DFT results

When MoO2Cl2 adsorbed on a full inhibitor layer of 2,2,6,6-tetramethyl-3,5-heptanedione (enol) (bound by Hthd + OH* → C11H19O2* + H2O; 1.4 per nm²) on non-crystalline SiO$_2$ with 4.1 surface OH groups per square nanometer (slab cell with a surface area of 1.45 nm²) is calculated with transition-state theory on ωB97M-V//r2SCAN+rVV10 (remark: not checked against measurements; one patch of a glass that a learned potential made; the reference layer relaxed to a lower form; the slab has a lower form; with estimated vibrations), the activation energy of non-dissociative desorption at 400 °C (Arrhenius) is 0.73 eV, the log10 of the molecular desorption rate constant in s⁻¹ at 250 °C is 10.5, the log10 of the molecular desorption rate constant in s⁻¹ at 400 °C is 12.1 and the log10 of the molecular desorption rate constant in s⁻¹ at 550 °C is 13.0.